Calculated properties

Task: estimate the r²SCAN result for an O atom (bonded to 2 In, 1 Ga and 1 Zn; 3.87 Å from the defect) at interstitial H (charge -1; as H on metal; nearest metals In at 1.9 Å, In at 2.5 Å, In at 2.5 Å, Zn at 2.5 Å and Ga at 2.7 Å) in a-InGaZnO (In:Ga:Zn = 2:1:3) (remark: such values missed their lab check; a learned potential made the glass; usually not the lowest form at this charge).
Answer: ¹⁷O quadrupolar coupling constant C_Q 3.33 MHz and EFG tensor asymmetry 0.65

Q: What does PBE0-D3(BJ) on r2SCAN+rVV10 geometries give for the reaction Nb-O + CH3OH → Nb-OCH3 + H-O of one molecule with one Nb-O bond in Nb₂O₅ in non-crystalline form (for one representative 1.83 Å Nb–O bond, attacked Nb coordinated by 5 O, leaving O by 2 Nb, Nb–O–Nb angle 136°) (remark: not checked against measurements; a learned potential made the glass; other bonds change too; the search is unsure in glasses with a metal; includes a lasting rearrangement of the glass)?
A: The relative energy ΔE of the reactant complex (free gas + empty glass = 0) is -0.06 eV.

Task: estimate the r2SCAN+rVV10 result for the removal of one surface atom as AlF3(g) on rearranged form of fluorinated α-Al2O3(1-102), with terminal F and bridging F, after replacing 2.5 O per nm² by 2 F each (lateral cell area of 1.22 nm²) (remark: not checked against measurements; a rebuilt layer, which a real surface needn't reach; an upper bound).
Answer: E_rem, lowest value among the sites found, any ligands sourced from the surface 3.84 eV

Task: estimate the RPBE on rescaled r2SCAN geometries result for a self-supporting film (orientation (110), thickness 1.14 nm) of Cu (Fm3̄m) (9 atomic planes, ordered array of 5.5 O adatoms per nm² on the upper surface, at 300 K, current flow in the [001] direction) (remark: not checked against measurements).
Answer: ballistic conductance per unit width for a Fermi level shift of -0.2 eV 8.61 G₀/nm, ballistic conductance per unit width for a Fermi level shift of -0.1 eV 9.05 G₀/nm, ballistic conductance per unit width for a Fermi level shift of +0.1 eV 10.1 G₀/nm and ballistic conductance per unit width for a Fermi level shift of +0.2 eV 10.7 G₀/nm

Task: estimate the r2SCAN with HSE06 band edges result for interstitial C in diamond-cubic Ge (Fd-3m) (remark: an unsure finite-size correction; a lower state may be missing; a charge may not be stable; unreliable, as a larger cell changes the relaxation energy greatly; this method missed its lab check on levels).
Answer: reorganization energy for electron capture by the q = +1 defect 0.18 eV

Q: What does a mean-field microkinetic model on RPBE//rev-vdW-DF2 (worse than guessing on published processes) give for thermal ALD of CuAl on Al/Cu-terminated η2-CuAl(001) (axes b < c < a) from Cu(hfac)(cod), then AlI3, then H2 (doses: 10 Pa for 2 s then 100 Pa for 10 s then 100 Pa for 10 s, with 5 s purges, cod: 1,5-cyclooctadiene, hfac: hexafluoroacetylacetonate) (remark: this model missed its lab check; the precursor already loosens a ligand as it lands; the model has no sink for the precursor's carbon, so any that stays limits growth; saturation is unsure, as dense layers rebuild the surface; no growth of CuAl, with solid Al2O3 favoured; that may be false, as this functional puts deposition too far uphill; not yet steady)?
A: The net GPC (Al, 200 °C) is -0.016 atoms/nm² and the net GPC (Cu, 200 °C) is -0.015 atoms/nm².

Task: estimate the r²SCAN result for an In atom (bonded to 5 O; 2.69 Å from the defect) at an O vacancy holding one H (charge -1; as H on metal; the missing O was bonded to 3 In and 1 Zn; nearest metals In at 1.6 Å, In at 2.0 Å, Zn at 2.1 Å, In at 2.7 Å and In at 3.4 Å) in a-InGaZnO (In:Ga:Zn = 5:1:3) (remark: not checked against measurements; a learned potential made the glass; it may ionize in a larger cell; metals trap two of the electrons, and in HSE06 such forms are almost never as stable as charge +1; without the cell's charged background, about 0.2 eV higher per unit of positive charge; with the core hole its sign may differ).
Answer: initial-state In 1s core-level binding energy shift relative to the In average in the defect-free film 0.21 eV and defect-induced initial-state shift in the In 1s binding energy of the same atom -0.02 eV

Task: estimate the harmonic transition-state theory on optB88-vdW//rev-vdW-DF2 result for MoOCl₃* → MoOCl₂* + Cl* on Mo(110) precovered with 3.6 C₂H₅/nm² (simulation cell of 1.12 nm² in the surface plane) (remark: the same calculation in rev-vdW-DF2 missed its lab check on clean surfaces' barriers; the layer rearranges into a higher form than its reference, and a lower one may exist; may be too fast, as any rise to the separated fragments isn't counted; further bonds break past the saddle).
Answer: log10 γ (reaction probability per gas-phase collision with the surface, no blocking by the layer, 300 °C) 0.0